Calculated properties

| crystal | case | method | remark | result |
|---|---|---|---|---|
| *PH₂ → *PH + *H over Rh(100) | - | harmonic transition-state theory on optB88-vdW//rev-vdW-DF2 | the same calculation in rev-vdW-DF2 missed its lab check on barriers; the saddle is mainly another motion than the bond's breaking | log10 of the forward rate constant in s⁻¹ (200 °C) 12.0; log10 of the forward rate constant in s⁻¹ (300 °C) 12.1; log10 of the forward rate constant in s⁻¹ (400 °C) 12.1; log10 of the backward rate constant in s⁻¹ (300 °C, per site at unit coverages) 0.2 |
| reaction Ir(cod)(Cp)* → Ir(cod)* + (Cp)* on Ir(111) precovered with 5.6 CO per nm² | 1.61 nm² cell, cod: 1,5-cyclooctadiene | harmonic transition-state theory on optB88-vdW//rev-vdW-DF2 | the same calculation in rev-vdW-DF2 missed its lab check on clean surfaces' barriers; the path may rise further; only an estimate, as no saddle converged; may be too fast, as any rise to the separated fragments isn't counted | log10 of the forward rate constant in s⁻¹ (200 °C) 5.7; log10 of the forward rate constant in s⁻¹ (300 °C) 6.8; log10 of the forward rate constant in s⁻¹ (400 °C) 7.5 |
| dissociation of adsorbed CH₃CH₂I into adsorbed C₂H₅ and I on Mo(110) with 1.7 preadsorbed ethylbenzene molecules per nm² | 1.75 nm² cell, PhEt: ethylbenzene | harmonic transition-state theory on r²SCAN+rVV10//rev-vdW-DF2 | the same calculation in rev-vdW-DF2 missed its lab check on clean surfaces' barriers; a structure isn't fully relaxed; the search may have missed a lower arrangement of the layer | log10 of the forward rate constant in s⁻¹ (200 °C) 12.9; log10 of the forward rate constant in s⁻¹ (300 °C) 12.9; log10 of the forward rate constant in s⁻¹ (400 °C) 13.0; log10 of the backward rate constant in s⁻¹ (300 °C, per site at unit coverages) -6.7 |
| decomposition of adsorbed COH to adsorbed OH and adsorbed atomic carbon on Al-terminated Ni₂Al₃(10-11) | - | harmonic transition-state theory on RPBE//rev-vdW-DF2 | - | log10 of the forward rate constant in s⁻¹ (200 °C) 9.8; log10 of the forward rate constant in s⁻¹ (300 °C) 10.2; log10 of the forward rate constant in s⁻¹ (400 °C) 10.5; log10 of the backward rate constant in s⁻¹ (300 °C, per site at unit coverages) -8.2 |
| *Ru(CH₂CHCH₂)₂ → *Ru(CH₂CHCH₂)(CH₂CHCH) + *H over Ru(0001) | - | harmonic transition-state theory on optB88-vdW//rev-vdW-DF2 | the same calculation in rev-vdW-DF2 missed its lab check on barriers | log10 of the forward rate constant in s⁻¹ (200 °C) 10.8; log10 of the forward rate constant in s⁻¹ (300 °C) 11.1; log10 of the forward rate constant in s⁻¹ (400 °C) 11.4; log10 of the backward rate constant in s⁻¹ (300 °C, per site at unit coverages) 5.5 |
| Cl transfer to the surface (SiCl₃OH* → SiCl₂OH* + Cl*) on the Si-terminated Mo₃Si(110) slab with a preadsorbed O layer of 11.8 atoms nm⁻² | 1.35 nm² cell | harmonic transition-state theory on optB88-vdW//rev-vdW-DF2 | the same calculation in rev-vdW-DF2 missed its lab check on clean surfaces' barriers; the surface itself rearranges; it may split as it lands; the layer has a lower arrangement that the search missed | log10 of the forward rate constant in s⁻¹ (200 °C) -0.2; log10 of the forward rate constant in s⁻¹ (300 °C) 2.1; log10 of the forward rate constant in s⁻¹ (400 °C) 3.8 |
| reaction SiH3CH3* → CH3* + SiH3* on Si-terminated CoSi2(111) precovered with 0.7 iPr-dad per nm² | 1.49 nm² cell, iPr-dad: 1,4-diisopropyl-1,4-diazabutadiene | harmonic transition-state theory on r²SCAN+rVV10//rev-vdW-DF2 | the same calculation in rev-vdW-DF2 missed its lab check on clean surfaces' barriers | log10 of the forward rate constant in s⁻¹ (200 °C) -8.5; log10 of the forward rate constant in s⁻¹ (300 °C) -5.0; log10 of the forward rate constant in s⁻¹ (400 °C) -2.6; log10 of the backward rate constant in s⁻¹ (300 °C, per site at unit coverages) -12.4; log10 of the reaction probability per collision from the gas (300 °C, if the layer doesn't block it) -16.9 |
| reaction Cu(C2H4)* → Cu* + C2H4* on Al/Cu-terminated η2-CuAl(001) (axes b < c < a) | - | harmonic transition-state theory on rev-vdW-DF2 | this method missed its lab check on barriers | log10 of the forward rate constant in s⁻¹ (200 °C) 6.2; log10 of the forward rate constant in s⁻¹ (300 °C) 7.2; log10 of the forward rate constant in s⁻¹ (400 °C) 8.0; log10 of the backward rate constant in s⁻¹ (300 °C, per site at unit coverages) 6.0 |